Computed values

Ba3CaMg8 (R3m) | r²SCAN | number of electrons in occupied 5p states per Ba atom 6.0 | mean energy of the filled barium 5p states measured from the Fermi level -14.06 eV